| Formula | Space group | System | Theory | Remark | Result |
|---|---|---|---|---|---|
| CH* → C* + H* on C-precovered Rh(111) (4.0 C atoms/nm²) | - | in-plane cell area 1.01 nm² | optB88-vdW//rev-vdW-DF2 | the same calculation in rev-vdW-DF2 missed its lab check on clean surfaces' barriers | activation energy from the adsorbed reactant 1.35 eV; reverse barrier referenced to the products adsorbed separately 0.56 eV; ETS(covered) − ETS(clean), both relative to the gas phase 0.54 eV |
| La:ZrO2, tetragonal P42/nmc, 6.25% cation-site substitution with 1.56% compensating and 3.12% additional uncompensated O-site vacancies | - | 0 GPa, Zr30La2O61 quasirandom supercell, single configuration | r²SCAN+rVV10 | not checked against measurements | shortest lattice parameter of the pseudocubic cell 5.111 Å; intermediate pseudocubic lattice parameter 5.117 Å; longest pseudocubic lattice parameter 5.215 Å |
| amorphous Ga2O3 | - | O atom (neighbours Ga at 1.84 Å (which has 4 O), Ga at 1.95 Å (5 O), Ga at 1.99 Å (6 O)), defect-free, quenched sample 1, 1 eV broadening, energy scale calibrated to ZnO's measured peak | LAK with a full core hole on r²SCAN geometries | such values missed their lab check; a learned potential made the glass | O K-edge onset energy (σ = 0.25 Mb) 532.83 eV; centre of gravity of the oxygen K-edge X-ray absorption spectrum over 528–548 eV 538.89 eV; O K-edge XANES peak energy (peak 1 of 2) 534.3 eV; O K-edge NEXAFS peak energy (2nd peak out of 2) 539.4 eV |
| the gas-phase ion-pair formation e⁻ + AlH2(NH3) → AlH2⁻ + NH3⁺ + e⁻ | - | - | r²SCAN-D4//ωB97X-D3(BJ) | not checked against measurements | 0 K thermochemical limit for the reaction 10.03 eV |
| HCl-induced Hf–N bond rupture in the oxidized hafnium nitride surface model Hf(OH)3-NH2 under aqueous conditions | - | 1 M pre-complexed etchant, +3 explicit H2O, new metal-ligand bond forms first | ωB97M-V/SMD//B3LYP-D4 | this method missed its lab check; the metal has fewer neighbors than in many solids, so may react far more easily than its film; the metal may hold too few waters; ωB97M-V's barriers on metals are below measured ones | electronic part (gas phase) of the Gibbs activation barrier at 25 °C 10.4 kJ mol⁻¹; implicit solvation term in ΔG‡ (25 °C) 57.0 kJ mol⁻¹; zero-point correction to the Gibbs free energy barrier at 25 °C -2.7 kJ mol⁻¹; thermal enthalpy contribution to the Gibbs free energy of activation at 25 °C -0.6 kJ mol⁻¹; −TΔ‡S (25 °C) 0.4 kJ mol⁻¹ |
| reaction AlH3(N(CH3)3)* → AlH3* + N(CH3)3* on Al/Ni-terminated NiAl(110) precovered with 4.3 CO per nm² | - | in-plane cell area 0.94 nm² | harmonic transition-state theory on rev-vdW-DF2 | this method missed its lab check on clean surfaces' barriers; may be too fast, as any rise to the separated fragments isn't counted | lg(k_fwd/s⁻¹) at 200 °C 4.6; lg(k_fwd/s⁻¹) at 300 °C 6.2; lg(k_fwd/s⁻¹) at 400 °C 7.3; log10 of the reactive sticking coefficient at 300 °C, neglecting site blocking by the layer 0.0 |
| gallium nitride (GaN) | P6_3mc | ordered alloy formed by replacing 1 out of every 2 Ga atoms with Sc, wurtzite, charge-neutral GaScN2 supercell, space group P3m1, Sc occupying entire (0001) planes, uniaxial tension along [0001], other stress components relaxed | r2SCAN | - | true stress at 1% tensile strain 1.49 GPa; true stress at 2.5% tensile strain 3.87 GPa; true stress at 5% tensile strain 8.43 GPa; true stress at 7.5% tensile strain 13.3 GPa; true stress at 10% tensile strain 18.1 GPa; true stress at 12.5% tensile strain 22.4 GPa |
| oxygen vacancy in amorphous In–Ga–O (In:Ga = 1:1) | - | O environment 2In + 1Ga, 8-site mean, EF at the conduction band edge, with respect to ½O2 | HSE06 | a learned potential made the glass; not checked against measurements | formation energy of the defect in the +2 charge state 3.30 eV |
| amorphous Al2O3 surface bearing 7.2 OH groups per nm² | - | reaction Si(nBu)(OH)3 → C4H11O3Si* + H* (by O-H scission; Si(nBu)(OH)3 = butyltrihydroxysilane), surface cell area 1.11 nm², p = 10 Pa | transition-state theory on r²SCAN+rVV10 | this method missed its lab check on sticking probabilities; crowded by its periodic images; one patch of a glass that a learned potential made; the product can fall back, so it assumes a further step that takes 1 s; the slab has a lower form | log10(net TOF / s⁻¹) at 150 °C, without competing reactions -5.3; log10(net TOF / s⁻¹) at 250 °C, without competing reactions -4.3; log10(net TOF / s⁻¹) at 350 °C, without competing reactions -4.7; log10(net TOF / s⁻¹) at 450 °C, without competing reactions -6.3 |
| gas-phase dissociative ionization e⁻ + AsH(tBu) → As(tBu)⁺ (rearranged) + H + 2 e⁻ | - | - | r²SCAN-D4//ωB97X-D3(BJ) | not checked against measurements | 0 K thermochemical limit for the reaction 10.69 eV |
| low-density amorphous InGaZnO4 (4.75 g/cm³) | - | O atom (bonded to 2 In and 1 Ga; 3.34 Å from the defect) at interstitial H (charge -1; as a hydroxyl; nearest metals Ga at 2.4 Å, Zn at 2.6 Å, In at 2.6 Å, Ga at 3.0 Å and Ga at 3.1 Å) | HSE06 on r²SCAN geometries | such values missed their lab check; a learned potential made the glass; metals trap two of the electrons, and in HSE06 such forms are almost never as stable as charge +1; includes a lasting rearrangement of the glass | C_Q(¹⁷O) 6.07 MHz |
| amorphous Si3N4 with 4.3×10¹⁴ cm⁻² NH2 and 4.3×10¹⁴ cm⁻² NH | - | (dimethylamino)dimethyl(octyl)silane adsorbed, surface cell area 2.33 nm², p = 10 Pa | transition-state theory on rev-vdW-DF2//r²SCAN+rVV10 | not checked against measurements; one patch of a glass that a learned potential made; the slab has a lower form | log10 of the equilibrium fractional coverage by the intact molecule at 250 °C, ignoring reactions -7.8 |